Calculated properties

[PBEsol] B monomer on Cu(100) (remark: not checked against measurements): adatom adsorption energy E_ads (gas-phase atom as zero, negative if bound) = -5.947 eV